crystal	space group	system	theory	remark	result
SrNi4O8	R-3m	-	PBEsol+DMFT	-	largest screened d-shell local moment in the paramagnetic phase 1.680 μB; maximum equal-time d-shell moment 1.774 μB
Nb2PdAl3	P63/mmc	-	MACE-MPA-0 (machine-learned potential)	-	C44 72.72 GPa; VRH Poisson's ratio 0.280; longitudinal sound velocity v$_{l}$ (polycrystalline) 6.460 km s⁻¹; transverse wave speed c$_{T}$ in a polycrystalline solid 3.572 km s⁻¹; Debye characteristic temperature from elastic data 471.0 K
AgRh$_{2}$Se$_{4}$	No. 141	iodine on the selenium site (ISe), 1-in-16 replacement	r2SCAN meta-GGA	-	near-Fermi-level density of states (DOS, window half-width ≈ 0.4 eV) 0.459 states/eV per atom
BaSe3	Pc	Bi substituting for Se (site 3 of 3), 1 in 24	HSE06 hybrid DFT	doubtful: it includes the strain energy of another functional's geometry	substitution energy E$_{sub}$ 1.35 eV
Nb$_{2}$Cr$_{2}$C$_{3}$Si	No. 156	-	BEEF-vdW	-	near-Fermi-level density of states (DOS, window half-width ≈ 0.4 eV) 0.615 states/eV per atom; spin polarisation of the electronic states near the Fermi level 33.07 %; highest spin moment of any atom 1.969 μB
Cu$_{2}$Nb (10$\bar{1}$0)	No. 191	slab thickness = 11.0 Å	HISS	-	calculated E$_{g}$ 0.00 eV
GaRu$_{3}$	No. 194	-	r2SCAN meta-GGA	-	theoretical density 11.30 g/cm3; average nearest-neighbor distance ⟨d$_{NN}$⟩ 2.645 Å; a-axis length 5.415 Å; lattice parameter c 4.314 Å; average distance between Ga and its 12 nearest neighbours 2.676 Å
HfSb2	I4/mcm	(101) surface, 11.3 Å film	r2SCAN meta-GGA	-	average nearest-neighbor distance ⟨d$_{NN}$⟩ 2.890 Å; slab thickness between the outermost nuclei 10.42 Å; separation of the closest pair of atoms 2.823 Å
Ca6YSe8	I4/mmm	Ta substituting for Ca, 1 in 12	DFT (PBEsol)	-	substitution energy E$_{sub}$ 2.03 eV
Co$_{5}$Mn$_{2}$	No. 12	-	PBEsol+DMFT	-	largest screened d-shell local moment in the paramagnetic phase 0.634 μB; maximum equal-time d-shell moment 2.133 μB; quasiparticle mass enhancement factor m*/m$_{b}$ 1.879
CuCeGe	No. 194	neutral cerium vacancy defect (VCe), 24-atom supercell	DFT (PBEsol)	-	mean outward NN displacement Δr around the defect 0.002 Å; maximum atomic displacement in the host lattice 0.063 Å
Zn$_{3}$Au$_{3}$Ca (0001)	No. 176	slab thickness = 4.2 Å	HSE12	doubtful	calculated smallest valence-to-conduction band gap at the same k-point 0.578 eV
NiIr$_{4}$ (100)	No. 87	slab thickness = 8.9 Å	HSE06 hybrid DFT	-	work function 5.04 eV
Al$_{2}$Ca$_{2}$Se$_{5}$	No. 164	phosphorus on the selenium site (PSe) (6-fold site), 1-in-20 replacement	r²SCAN+D3(BJ)	doubtful: the moment doesn't fit the electron count, so bands are partly filled on this k-mesh	net spin magnetization integrated over the cell 0.778 μB; highest spin moment of any atom 0.227 μB
ordered Ti$_{2}$Pt$_{2}$Al$_{0.5}$In$_{0.5}$Sb	No. 82	-	MS0	-	ΔE$_{mix}$ vs. I$\bar{4}$2d Ti$_{2}$Pt$_{2}$InSb and I$\bar{4}$2d Ti$_{2}$Pt$_{2}$AlSb -1.202 meV/atom
tin disulfide	No. 166	scandium on the tin site (ScSn) (site 2 of 2), 1-in-12 replacement	rVV10	-	substitution energy E$_{sub}$ -2.58 eV
CsRb3Zn2Sn2	Pm	Ga substituting for Zn, 1 in 8	r²SCANh	-	net spin magnetization integrated over the cell 1 μB; highest spin moment of any atom 0.066 μB
NiTa2F12	P-1	sheet, 1 layer	r²SCAN+rVV10	-	cleaving energy 0.29 J m-2
Nb3AsP2	Fdd2	(010) surface, 3.6 Å film	r2SCAN meta-GGA	-	E$_{surf}$ 2.03 J m-2
Ta2Se3	P21/m	-	SOGGA	doubtful: it includes the strain energy of another functional's geometry	E$_{f}$ -0.79 eV per atom
NbS2Br2	-	I substituting for Br in a sheet, 1 in 12	DFT (PBEsol)	-	E$_{vac}$ − E$_{CBM}$ 3.99 eV
ZrSnTe4	Imma	(110) surface, 14.0 Å film	HSE06 hybrid DFT	-	calculated E$_{g}$ 0.00 eV
PbB$_{2}$Se$_{4}$ (100)	No. 97	slab thickness = 3.7 Å	DFT (PBEsol)	-	valence band maximum below the vacuum level 5.22 eV
W4Mo2C3	Cm	(010) surface, 18.0 Å film	r2SCAN meta-GGA	-	average nearest-neighbor distance ⟨d$_{NN}$⟩ 2.084 Å; slab thickness between the outermost nuclei 16.61 Å; separation of the closest pair of atoms 1.992 Å